Computed values

revTPSS predicts that TbTiNi (space group P4/nmm, #129) (remark: 4f levels left out) has a theoretical VBM–CBM gap of 0.00 eV. r2SCAN+rVV10 gives FePt(101) grown on Ti2GaC(0001) a W_sep of 5.02 J/m^2 and a minimum interfacial distance of 2.56 Å.